Simulation summary

Compound  Space group  Functional  Result
Mn₂VO₉  P2₁  r2SCAN+U+rVV10 shifted to the HSE06 gap  computed onset above band gap 0.16 eV; onset of direct absorption at 10 per μm 2.25 eV; direct absorption at 589 nm 0.55 per μm; efficiency of an ideal solar cell 0.5 μm thick by direct absorption 17.3 %
quadruple perovskite SmCu₃Mn₄O₁₂  Im3̄  r2SCAN+U  absorption of a small sphere in water (400 to 700 nm) 7.6 μm²/μm³; absorption of a small sphere in water (700 to 1350 nm) 3.7 μm²/μm³
Sr3GeSe4  Pmm2  r2SCAN+rVV10  shear modulus 26.4 GPa; Young's modulus 66.4 GPa; Poisson ratio 0.26; density 4.66 g/cm³; hydrostatic bulk modulus 45.6 GPa; universal anisotropy index 1.1
C₁₃H₁₀N₂O₂  P1̄  r2SCAN  r2SCAN gap without the coupling 3.22 eV